First-principles data

Calculations on Ag2CdSiSe4 (I-42m) with DFT-HSE06 yield a lowest optical phonon at the zone centre (negative if imaginary) of 33.71 cm⁻¹.
Calculations on Sr3Ca3GeO8 (C2/m) (-1.5% biaxial strain in the (001) plane) with DFT-PBEsol yield a lowest optical phonon at the zone centre (negative if imaginary) of 75.73 cm⁻¹, a mean electronic relative permittivity of 3.704 and a long-wavelength refractive index (mean over directions) of 1.925.
With DFT-r2SCAN, we obtain for ordered Ta0.5Nb0.5As0.5P0.5 (Pmm2) (-2% biaxial strain in the (001) plane) a lowest optical phonon at the zone centre (negative if imaginary) of 69.74 cm⁻¹.
With DFT-r2SCAN, we obtain for AgCuIn2Te4 (I-42m) (-2% biaxial strain in the (001) plane) a lowest optical phonon at the zone centre (negative if imaginary) of 36.06 cm⁻¹.